Simulation summary

r2SCAN predicts that IrSnTe in P2₁ has an electron mass (at 5° from a) of 0.70 m_e, an electron mass (at 5° from the normal to the ab plane) of 2.0 m_e and an electron mass (along b) of 3.2 m_e.
r2SCAN+U predicts that CoNb₂O₆ in C2/m has an electron mass (along b) of 0.83 m_e, an electron mass (at 10° from a) of 3.1 m_e and an electron mass (at 10° from the normal to the ab plane) of 16 m_e.
r2SCAN+rVV10 gives C₃₂H₃₀O₈S₂ in P1̄ an electron mass (along a) of 1.4 m_e and an electron mass (at 4° from b) of 41 m_e.
r2SCAN+rVV10 predicts that CuS₃Ta in P2₁/m has an electron mass (along b) of 0.31 m_e and an electron mass (along a) of 0.45 m_e.
r2SCAN+U+rVV10 predicts that Ca₂Cl₈MnNa in P2/m has an electron mass (along b) of 9.3 m_e.
r2SCAN+rVV10 gives La₂PuTe₆Tl₃ in C2/m an electron mass (at 2° from a) of 28 m_e and an electron mass (along b) of 33 m_e.
r2SCAN+rVV10 predicts that BeCsSe₃V in Cmcm has an electron mass (along a) of 0.57 m_e, an electron mass (along c) of 14 m_e and an electron mass (along b) of 15 m_e.
r2SCAN+rVV10 predicts that AuTe₂Y in R3m has an electron mass (in the ab plane) of 0.59 m_e and an electron mass (along c) of 0.33 m_e.
r2SCAN predicts that Li4PuO5 in I4/m has an electron mass (in the ab plane) of 14 m_e and an electron mass (along c) of 4.0 m_e.
r2SCAN+U predicts that CaF₅Ni in C2/c has an electron mass (along b) of 2.0 m_e and an electron mass (at 2° from a) of 22 m_e.
r2SCAN+rVV10 gives CrCs₂RhS₄ in C2/c an electron mass (along b) of 8.9 m_e, an electron mass (normal to the bc plane) of 9.6 m_e and an electron mass (along c) of 14 m_e.
r2SCAN gives LiO₃Ta in P4mm an electron mass (in the ab plane) of 0.34 m_e and an electron mass (along c) of 26 m_e.
r2SCAN+rVV10 gives Cl₆CuInK in C2 an electron mass (at 4° from [101]) of 7.3 m_e, an electron mass (along b) of 8.0 m_e and an electron mass (at 4° from [10−1]) of 19 m_e.
r2SCAN gives Ba2CuWO6 in I4/mmm an electron mass (in the ab plane) of 2.3 m_e.
r2SCAN predicts that Lu₃O₂₄Y₁₃ in P1 has an electron mass (at 8° from the normal to the ab plane) of 0.54 m_e, an electron mass (at 14° from [110]) of 0.55 m_e and an electron mass (at 12° from [1−10]) of 0.56 m_e.
r2SCAN predicts that CaNb₂O₁₁P₂ in C2/c has an electron mass (at 2° from c) of 0.67 m_e, an electron mass (at 2° from the normal to the bc plane) of 30 m_e and an electron mass (along b) of 31 m_e.
r2SCAN+U predicts that Y3UO7 in Cmcm has an electron mass (along c) of 1.7 m_e, an electron mass (along b) of 14 m_e and an electron mass (along a) of 25 m_e.
r2SCAN gives CuF2 in Pbcn an electron mass (along b) of 1.9 m_e, an electron mass (along a) of 20 m_e and an electron mass (along c) of 26 m_e.
r2SCAN gives Be₂F₇K₂Li in P4̄2₁m an electron mass (in the ab plane) of 0.64 m_e and an electron mass (along c) of 0.67 m_e.
r2SCAN+rVV10 predicts that Br₁₀La₆Mn in P1̄ has an electron mass (at 4° from a) of 9.5 m_e and an electron mass (at 6° from the normal to the ac plane) of 43 m_e.
r2SCAN predicts that Ca₂N₂O₁₁Ti₆ in Cm has an electron mass (along b) of 0.92 m_e and an electron mass (along a) of 2.1 m_e.
r2SCAN+rVV10 predicts that I₂OTa in C2/m has an electron mass (along b) of 0.53 m_e, an electron mass (at 5° from c) of 0.77 m_e and an electron mass (at 5° from the normal to the bc plane) of 4.0 m_e.
r2SCAN+rVV10 gives C₉H₁₀N₄O₂S in P1̄ an electron mass (at 4° from [1−11]) of 4.0 m_e, an electron mass (at 5° from [1−1−1]) of 20 m_e and an electron mass (at 20° from [11−1]) of 34 m_e.
r2SCAN+rVV10 gives KScSiSe4 in P21/m an electron mass (along b) of 0.66 m_e, an electron mass (at 8° from a) of 1.3 m_e and an electron mass (at 8° from the normal to the ab plane) of 12 m_e.
r2SCAN+rVV10 gives MnRbSbTe₃ in P2₁/m an electron mass (along b) of 0.16 m_e, an electron mass (at 14° from the normal to the bc plane) of 0.72 m_e and an electron mass (at 14° from c) of 2.8 m_e.
r2SCAN gives BaGeHfO₅ in C2/c an electron mass (along b) of 0.43 m_e, an electron mass (at 15° from [101]) of 0.44 m_e and an electron mass (at 11° from [10−1]) of 0.61 m_e.
r2SCAN predicts that CaO₃Te in Pnma has an electron mass (along b) of 0.85 m_e, an electron mass (along a) of 1.4 m_e and an electron mass (along c) of 4.6 m_e.
r2SCAN+rVV10 predicts that La2I5Cl in Pm has an electron mass (at 12° from a) of 6.1 m_e, an electron mass (along b) of 6.5 m_e and an electron mass (at 12° from the normal to the ab plane) of 13 m_e.
r2SCAN+U+rVV10 predicts that Cl₆CrCsSr in P312 has an electron mass (in the ab plane) of 19 m_e and an electron mass (along c) of 13 m_e.
r2SCAN+rVV10 predicts that C12H14N2O3 in P-1 has an electron mass (at 12° from a) of 5.8 m_e, an electron mass (at 5° from the normal to the ac plane) of 16 m_e and an electron mass (at 12° from the normal to the ab plane) of 26 m_e.
r2SCAN+U gives rhombohedral CoLa₂MnO₆ an electron mass (in the ab plane) of 1.5 m_e and an electron mass (along c) of 1.1 m_e.
r2SCAN gives B₆O₁₈Pb₈Zn in R3̄ an electron mass (in the ab plane) of 1.8 m_e and an electron mass (along c) of 4.0 m_e.